DFT results

1. reaction Ru(Me-amd)2(CO)2* → Ru(CH3NC(CH2)NCH3)(Me-amd)(CO)2* + H* on Ru(10-11), Me-amd: N,N'-dimethylacetamidinate: optB88-vdW//rev-vdW-DF2 (remark: the same calculation in rev-vdW-DF2 missed its lab check) reaction barrier measured from the adsorbed reactant 0.41 eV, transition-state energy referenced to the vapour-phase reactant -4.80 eV
2. Mo(C2H5)F4* → Mo(C2H4)F4* + H* on Mo(110): optB88-vdW//rev-vdW-DF2 (remark: the same calculation in rev-vdW-DF2 missed its lab check) reaction barrier measured from the adsorbed reactant 0.59 eV
3. the reaction CH2CHCH* → CH2CHC* + H* on Ir(211): r²SCAN+rVV10//rev-vdW-DF2 (remark: the same calculation in rev-vdW-DF2 missed its lab check) reaction barrier measured from the adsorbed reactant 0.84 eV
4. reaction Rh(acac)(cod)* → Rh(CH3C(O)CHC(CH2)O)(cod)* + H* on Rh(111), acac: acetylacetonate, cod: 1,5-cyclooctadiene: r²SCAN+rVV10//rev-vdW-DF2 (remark: the same calculation in rev-vdW-DF2 missed its lab check; the slab's lower magnetic state isn't used) reaction barrier measured from the adsorbed reactant 0.38 eV, transition-state energy referenced to the vapour-phase reactant -2.99 eV
5. elementary step Ti(CH3)Cl3* + * → Ti(CH2)Cl3* + H* on C54-TiSi2(111) with Si termination: optB88-vdW//rev-vdW-DF2 (remark: the same calculation in rev-vdW-DF2 missed its lab check) reaction barrier measured from the adsorbed reactant 1.08 eV, transition-state energy referenced to the vapour-phase reactant -0.06 eV